compound; case; theory; remark; ΔEB(Ga 2p) with respect to the pristine-film Ga average [eV]
amorphous InGaZnO₄ generated with a cooling rate of 270 K/ps; "Ga atom (neighbours O at 1.81, 1.89, 1.95 and 2.17 Å; H at 1.58 Å; nearest metal Zn at 2.88 Å; 1.58 Å from the defect) at interstitial H (charge -1; as H on metal; nearest metals Ga at 1.6 Å, Ga at 2.2 Å, In at 2.2 Å, Ga at 2.8 Å and Zn at 3.0 Å)"; LAK ΔSCF on r2SCAN geometries; "not checked against measurements; a learned potential made the glass; usually not the lowest form at this charge; without the cell's charged background, about 0.2 eV higher per unit of positive charge"; -0.30